Simulation summary

The 193Ir Mössbauer parameters of intermetallic V2RhIr (space group Amm2) was studied in r2SCAN meta-GGA, where its isomeric shift of iridium referred to Ir metal equals 1.40 mm/s.

The 193Ir Mössbauer parameters of intermetallic Y2RuIrGa4 (space group Amm2) was studied in r2SCAN meta-GGA, where its isomeric shift of iridium referred to Ir metal equals 0.53 mm/s.

Within r2SCAN meta-GGA, the 193Ir Mössbauer parameters of intermetallic Mg3IrAg2 (space group Cmmm) is found to have an isomeric shift of iridium referred to Ir metal of -0.03 mm/s.

The 193Ir Mössbauer parameters of CaIr4P3 (calcium iridium phosphide) (space group P4/mmm) was studied in r2SCAN meta-GGA, where its isomeric shift of iridium referred to Ir metal equals -0.85 mm/s.

The 193Ir Mössbauer spectrum of SrIrCuAl5 (space group Imm2) was studied in r2SCAN meta-GGA, where its isomeric shift of iridium referred to Ir metal equals 1.08 mm/s.

The 193Ir Mössbauer spectrum of La2IrAgGe4 (space group Amm2) was studied in r2SCAN meta-GGA, where its isomeric shift of iridium referred to Ir metal equals 0.04 mm/s.

Within r2SCAN+rVV10, the 193Ir Mössbauer parameters of In6IrCl10 (indium iridium chloride) (space group P-1) is found to have an isomeric shift of iridium referred to Ir metal of -0.32 mm/s.

Within r2SCAN meta-GGA, the 193Ir Mössbauer spectrum of TlIrF6 (space group R-3) is found to have an isomeric shift of iridium referred to Ir metal of -0.44 mm/s.

Within r2SCAN meta-GGA, the 193Ir Mössbauer parameters of intermetallic Ba2IrGa6 (space group P-3m1) is found to have an isomeric shift of iridium referred to Ir metal of 0.41 mm/s.

Within r2SCAN meta-GGA, the 193Ir Mössbauer parameters of Ti3IrSe6 (titanium iridium selenide) (space group R-3) is found to have an isomeric shift of iridium referred to Ir metal of -1.82 mm/s.

The 193Ir Mössbauer parameters of Ca2IrC (calcium iridium carbide) (space group P4/mmm) was studied in r2SCAN meta-GGA, where its isomeric shift of iridium referred to Ir metal equals 1.81 mm/s.

The 193Ir Mössbauer spectrum of Co14IrPt (space group P4/mmm) was studied in r2SCAN meta-GGA, where its isomeric shift of iridium referred to Ir metal equals 0.81 mm/s.

Within r2SCAN meta-GGA, the 193Ir Mössbauer parameters of RuIrTe4 (ruthenium iridium telluride) (space group P2/m) is found to have an isomeric shift of iridium referred to Ir metal of -0.92 mm/s.

Within r2SCAN meta-GGA, the 193Ir Mössbauer parameters of FeRuIrSi (iron ruthenium iridium silicide) (space group F-43m) is found to have an isomeric shift of iridium referred to Ir metal of -0.46 mm/s and an Ir quadrupole splitting of 0.00 mm/s.

Within r2SCAN meta-GGA, the 193Ir Mössbauer parameters of intermetallic Ca2Ir2In (space group C2/c) is found to have an isomeric shift of iridium referred to Ir metal of 1.43 mm/s.

Within r2SCAN meta-GGA, the 193Ir Mössbauer parameters of YIrGe2 (yttrium iridium germanide) (space group Immm) is found to have an isomeric shift of iridium referred to Ir metal of 0.17 mm/s.